{"compound": "Sb2Te(0001)/SrMg2As2(0001) stack", "method": "r²SCAN+rVV10", "shortest interfacial contact distance [angstrom]": 2.93, "interface dipole (ID) [eV]": 0.471}